DFT results

Formula; Theory; Remark; Energy barrier for the surface reaction from the adsorbed initial state [eV]
CNH* → NH* + C* on Si-terminated tetragonal WSi₂(112); RPBE//rev-vdW-DF2; "the surface itself rearranges; the barrier may be too low, as DFT didn't follow the whole path"; 0.94